formula; space group; case; method; remark; result
monoclinic P21/c ZrO2 co-doped with Zn (3.12%) and W (3.12%) on the cation sublattice; -; stress-free, Zr30ZnWO64 SQS supercell, one configuration; r2SCAN+rVV10; -; "Q_Bader(Zn), mean 1.42 e; Q_Bader(Zr), mean 2.68 e; Q_Bader(W), mean 3.13 e; Q_Bader(O), mean -1.33 e"
titanium monosilicide (TiSi); Pnma; (210)-oriented surface, outer planes as cut: Ti2/Ti2/Si2/Si2 at depths of 0.0/0.5/0.6/2.3 Å, axes: 6.5 × 3.6 × 5.0 Å; RPBE//rev-vdW-DF2; not checked against measurements; specific surface energy (at mid-range chemical potentials) 2.7 J/m2